Calculations on the H_i–Ti_Hf pair in ferroelectric orthorhombic hafnium oxide (charge -2, spin 1/2, about C1 symmetry, nucleus: Hf with 7 O at 2.02 to 2.30 Å, 3.72 Å from the atom with the most spin) with PBEsol on HSE06 geometries (remark: the electron may be partly the host's own) yield a N↑ − N↓ in the atom's Voronoi cell of 0.004 electrons.
Calculations on Ga on As's site next to Ga on As's site in zinc-blende GaAs [F-43m] (charge -1, spin 1/2, about C1 symmetry, nucleus: Ga with 3 As at 2.45 Å and 1 Ga at 2.55 Å, 2.55 Å from the atom with the most spin) with DD-PBE0 on HSE06 geometries (remark: sensitive to the k-mesh) yield a N↑ − N↓ in the atom's Voronoi cell of 0.152 electrons.
Calculations on the reaction SiH3N(CH3)2* → N(CH3)2* + SiH3* on Co/Si-terminated CoSi(100) precovered with 1.3 iPr-amd per nm² (1.56 nm² cell, iPr-amd: N,N'-diisopropylacetamidinate) with harmonic transition-state theory on RPBE//rev-vdW-DF2 (remark: the program warned about an electronic state; only an estimate, as no saddle converged; may be too fast, as any rise to the separated fragments isn't counted) yield a log10(sr) at 300 °C, with sr the reactive sticking coefficient without blocking by the layer of -20.7.
With rev-vdW-DF2, we obtain for the reaction Ti(CH3)2(Cp)* → Ti(CH3)(Cp)* + CH3* on Si/Ti-terminated C54-TiSi2(131) (axes a < b < c) (remark: this method puts whole depositions too far uphill) a ΔE of reaction with adsorbates at infinite separation of -0.47 eV.
Calculations on the Langmuir–Hinshelwood step RhF6* + Si* → RhF5* + SiF* on the (111) surface of Rh precovered with 9.9 Si per nm² (1.01 nm² cell) with harmonic transition-state theory on optB88-vdW//rev-vdW-DF2 (remark: the same calculation in rev-vdW-DF2 missed its lab check on clean surfaces' barriers; an adsorbed state may be short-lived; it may split as it lands; the surface itself rearranges; only an estimate, as no saddle converged; may be too fast, as any rise to the separated fragments isn't counted) yield a log10 k_fwd (s⁻¹ per site, unit coverages) at 200 °C of 5.9, a log10 k_fwd (s⁻¹ per site, unit coverages) at 300 °C of 7.0 and a log10 k_fwd (s⁻¹ per site, unit coverages) at 400 °C of 7.9.
Calculations on interstitial V at the perfect 60° dislocation in silicon [Fd-3m] (Burgers vector 1/2⟨110⟩, line along ⟨110⟩, glide plane (111), core structure: glide set, with a 5/7 ring and its core atoms paired along the line, one defect per 15.4 Å of line) with r²SCAN (remark: this method missed its lab check; the clean dislocation would itself be charged) yield a segregation energy to the dislocation for charge state +1, sign chosen so that positive means attraction of 0.47 eV.
With r²SCAN, we obtain for an O atom (bonded to 1 In and 3 Ga; to 1 In and 2 Ga without the defect; 3.21 Å from the defect) at an O vacancy (charge +2; the missing O was bonded to 3 Ga; nearest metals Ga at 1.6 Å, Ga at 2.4 Å, Ga at 3.1 Å, In at 3.3 Å and Ga at 3.6 Å) in a-InGaO (In:Ga = 1:5) (remark: such values missed their lab check; a learned potential made the glass; includes a lasting rearrangement of the glass) a nuclear quadrupole coupling constant C_Q of ¹⁷O of 2.61 MHz and a quadrupolar asymmetry of 0.68.
With RPBE, we obtain for C at the W(001)/TiN(001) coincidence interface (one solute atom per 0.80 nm², matched at 8:9 surface cells, rotated by 45°, TiN strained by -0.2% and -0.2%) (remark: the same calculation in r2SCAN missed its lab check; an idealized interface, with no sites tried inside the TiN) a Δ(2γ_int) per solute atom in the Rice-Wang model, solute on the W fracture surface (negative = embrittling) of -1.05 eV.
With LAK with a full core hole on r²SCAN geometries, we obtain for an O atom (neighbours Ga at 1.86 Å (which has 4 O), Ga at 1.88 Å (4 O), In at 2.07 Å (5 O)) in amorphous indium gallium zinc oxide with an atomic ratio of In:Ga:Zn = 3:2:1 (defect-free, quenched sample 2, 1 eV broadening, energy scale calibrated to ZnO's measured peak) (remark: not checked against measurements; a learned potential made the glass) an O K-edge absorption cross section at the 1st of 2 peaks of 1.06 Mb and an O K-edge XAS intensity at the top of peak 2 of 2 (as a cross section) of 0.81 Mb.
Calculations on the transition state of the gas-phase ligand exchange SiH2Br2 + SiH4 → SiH3Br + SiH3Br (singlet path) with ωB97X-D3(BJ) yield an unsigned imaginary frequency νi of 216 1/cm, a Si-Si bond length for the extra bond linking the two reactants of 2.85 Å, a Mayer bond order of the additional Si–Si bond between the two reactants of 0.23 and a sum of Hirshfeld charges on the atoms of the first reactant of -0.13 e.
With HSE06 ΔSCF, we obtain for an O atom (bonded to 4 La at 2.37 to 2.52 Å; 2.7 Å from the defect's centre; 3.1 Å into the amorphous La2O3 from the interface) at an O vacancy (charge +1; spin moment 1 μB; 3.5 Å into the amorphous La2O3 from the interface) in a stack of La2O3 on HfO2 (both amorphous) (remark: atoms' shifts narrowly missed their lab check; one small model of the interface; the mean of any spin-split line) a core-level shift (CLS) of O 1s from its mean binding energy inside the pristine (defect-free) amorphous La2O3 of 0.27 eV.
Calculations on the reaction O-H* + ZrBr4 → O-ZrBr3* + HBr (first ligand exchange) on α-cristobalite SiO2(101) with a single-silanol density of 4.9 nm⁻² (1.63 nm² cell) with transition-state theory on r²SCAN+rVV10 (remark: this method missed its lab check on barriers) yield a log10 of the rate constant (s⁻¹) for reaction from the adsorbed state at 400 °C of 7.6.
With HSE06 on r²SCAN geometries, we obtain for a Zn atom (bonded to 5 O; 3.30 Å from the defect) at interstitial H (charge -1; as a hydroxyl; nearest metals Ga at 2.4 Å, Ga at 2.4 Å, Zn at 2.6 Å, Ga at 3.2 Å and Ga at 3.3 Å) in amorphous InGaZnO4 (cooled at 3 K/ps) (remark: such values missed their lab check; a learned potential made the glass; it may ionize in a larger cell; metals trap two of the electrons, and in HSE06 such forms are almost never as stable as charge +1) a ⁶⁷Zn C_Q of 13.7 MHz.
Calculations on Al on Ge's site next to N on O's site in alpha-quartz GeO2 [P3121] (in its lowest form at each charge) with r²SCAN (remark: the supercell may bias an open shell's anisotropy; not checked against measurements) yield a rate of change of formation energy with (001) in-plane biaxial tensile strain at charge 0 of -36 meV/%, a strain sensitivity of the defect formation energy under [100] uniaxial tensile stress, signed minimum over orientations (q = 0) of -29 meV/% and a strain derivative of the defect formation energy for uniaxial stress along [100] (tensile strain positive), charge state 0, maximum over defect orientations of 12 meV/%.
With r²SCAN molecular dynamics, we obtain for one impact of a neutral 25 eV O atom on pristine copper (111) surface (incident along the normal, on a line that passes 0.71 Å from Cu at the top and 1.90 Å from Cu at the top, slab at 0 K, depths below the host's highest atom, negative above it) (remark: the total energy wasn't well conserved; one trajectory, not a mean) a potential energy change at 0.5 fs of 0.17 eV, a potential energy change at 4.1 fs of -1.63 eV, a potential energy change at 7.6 fs of -3.37 eV, a potential energy change at 11.3 fs of 6.99 eV, a potential energy change at 12.6 fs of 10.30 eV and a potential energy change at 16.1 fs of -1.66 eV.
Calculations on a C atom (bonded to 3 C, and to Mo of the surface) of intact adsorbed (2,4-dimethylpentadienyl)(ethylcyclopentadienyl)ruthenium on pristine molybdenum (110) substrate (coverage 0.89 per nm²) with RPBE ΔSCF on r²SCAN+rVV10 geometries (remark: its lab check passed, but had no case like this; partly dissociated, with a bond stretched by over 18%) yield a binding energy of the C 1s photoemission line (zero at the Fermi level, calibrated using one measured line) of 284.12 eV.
Calculations on an ordered monolayer of the carboxylic acid C5H10O2 (R-COOH → RCOO* + ½ H2, R = butyl) on bare WC(0001), ending in W (5.47 molecules per nm², 2 per cell) with optB88-vdW on rev-vdW-DF2 geometries (remark: not checked against measurements; a carboxylate has bent over, and binds through its carbon too) yield a ΔE_rxn per molecule (vs uncoated surface + gas, negative if favourable) of -2.58 eV.
With CCSD(T)//ωB97X-D3(BJ), we obtain for the gas-phase dissociation AlMe2(NHtBu) → AlMe2 + NHtBu (remark: not checked against measurements) an energy required to break the bond at T = 0 K of 4.44 eV.
Calculations on the reaction Si-O + H2 → Si-H + H-O of one molecule with one Si-O bond in Zn2SiO4 (amorphous) (at one 1.68 Å bond picked as typical, with the attacked Si bonded to 4 O, and the leaving O to 1 Si and 3 Zn at angles of 87°, 108° and 108° to the bond, before the molecule comes) with r²SCAN+rVV10 (remark: a learned potential made the glass) yield a Bader charge on the attacked Si atom of 3.21 e and an AIM charge on the departing oxygen atom of -1.45 e.
Calculations on the reaction O-H* + TaF5 → O-TaF4* + HF (first ligand exchange) on hydroxylated α-Al2O3(0001) slab carrying 15.3 bridging OH groups per square nanometre (1.37 nm² cell) with r²SCAN+rVV10 (remark: charges from the smooth valence density) yield a Bader charge on the reacting H atom in the transition state of 0.70 e, a Bader charge on the reacting Ta atom in the transition state of 3.15 e and a Bader charge on the reacting F atom in the transition state of -0.76 e.
With RPBE//r²SCAN+rVV10, we obtain for the etch reaction ZrF4(s) + 4 H2O(g) → Zr(OH)4(g) + 4 HF(g) of bulk ZrF4 [C2/c] (remark: only r2SCAN+rVV10 has a lab check's verdict) an overall reaction energy per atom removed of 2.87 eV.
With LAK with a full core hole on r²SCAN geometries, we obtain for an O atom (neighbours Ga at 1.85 Å (which has 4 O), Zn at 1.99 Å (4 O), In at 2.10 Å (5 O); 2.66 Å from the defect) at an O vacancy (charge 0; the missing O was bonded to 1 In, 1 Ga and 2 Zn; nearest metals Ga at 1.5 Å, Zn at 1.5 Å, Zn at 2.3 Å, In at 2.7 Å and Ga at 3.4 Å) in amorphous indium gallium zinc oxide with an atomic ratio of In:Ga:Zn = 1:3:2 (1 eV broadening, energy scale calibrated to ZnO's measured peak) (remark: such values missed their lab check; a learned potential made the glass) an oxygen K-edge photoabsorption onset (defined by σ reaching 0.25 Mb) of 532.05 eV, a centroid energy of the O K-edge absorption spectrum between 528 and 548 eV of 538.51 eV, a photon energy of the 1st of 3 absorption maxima at the oxygen K edge of 533.8 eV, an O K-edge NEXAFS peak energy (2nd peak out of 3) of 536.7 eV and an energy of the 3rd of 3 absorption maxima at the oxygen K edge of 538.4 eV.
Calculations on one B atom on unsupported pristine monolayer WSe2 in the 1H phase with rev-vdW-DF2 on r²SCAN+rVV10 geometries (remark: r2SCAN+rVV10 missed the one such barrier measured; bonds of the sheet break open; the top is no saddle, but the path's highest minimum; partly strain, at r2SCAN+rVV10's lattice constant) yield an energy of the membrane-crossing transition state relative to the separated atom and sheet of -2.10 eV.
With HSE06, we obtain for the V_Si–As_Si pair in β-silicon carbide (in the lowest form on its migration path) (remark: a rival form or path lies close; not checked against measurements) an Ω_rel at q = 0 of -6.1 Å3.